GaAl3Sb4 (space group P-43m), interstitial H | HSE06 hybrid DFT | (+1/-1) defect level above the top of the valence band 0.68 eV | (+1/-1) defect level below the bottom of the conduction band 0.44 eV
BaNb5O8 (space group P4/m), (100) surface, ending in half a plane of Ba over O | r2SCAN meta-GGA | average surface stress (f<sub>xx</sub> + f<sub>yy</sub>)/2 (positive in tension) 1.4 N/m
rhombohedral AgBiSe<sub>2</sub> (space group R-3m, No. 166), V<sub>Ag</sub> center | HSE06 hybrid DFT | (0/-1) defect level above the top of the valence band 0.00 eV | (0/-1) defect level below the bottom of the conduction band 0.72 eV
ZnPtF₆ (space group R3̄), Dy atom occupying a Pt lattice site, in the growth regime where the defect forms most readily | r2SCAN with HSE06 band edges (remark: further charges may be stable) | ΔH<sub>f</sub> (E<sub>F</sub> = E<sub>VBM</sub> + E<sub>g</sub>/2) 0.95 eV
monoclinic Mo<sub>2</sub>S<sub>2</sub>Sb (100) (space group P2<sub>1</sub>/m, No. 11), terminated by S over Mo | r2SCAN meta-GGA | work function φ 5.05 eV
monoclinic Ge<sub>2</sub>HfO<sub>6</sub> (11-1) (space group C2/c, No. 15), terminated by O over Ge, from the bulk band edges | HSE06 hybrid DFT | EA 3.55 eV
NH4Y(C2O4)(SO4)·H2O (space group P21/c), self-trapped hole | r2SCAN+rVV10 | self-trapping energy E<sub>ST</sub> 1.18 eV | energy level above the valence band maximum 3.27 eV | structural distortion energy ΔE<sub>dist</sub> 2.09 eV | hopping barrier 1.18 eV
orthorhombic Y<sub>3</sub>Ni<sub>2</sub>Ge<sub>3</sub> (yttrium nickel germanide) (space group Cmcm, No. 63), (010) surface, terminated by 2 Y over 2 Ge | r2SCAN meta-GGA | average surface stress (f<sub>xx</sub> + f<sub>yy</sub>)/2 (positive in tension) 1.6 N/m
Mg2Mo3O8 (space group P63mc), (10-10) surface, ending in 2 O over Mg2O2, from the bulk band edges | r2SCAN+U | EA 3.91 eV
tetragonal Nb-Rh compound NbRh (001) (space group P4/mmm, No. 123), terminated by Rh over Nb | r2SCAN meta-GGA | work function φ 4.35 eV
Cu3VTe3S (space group R3m), (02-21) surface, ending in V over TeS, from the bulk band edges | HSE06 hybrid DFT | EA 3.08 eV
Sr2Cu2CoO2Se2 (space group I4/mmm), (001) surface, ending in half a plane of Cu over Se, from the bulk band edges | HSE06 hybrid DFT | EA 3.34 eV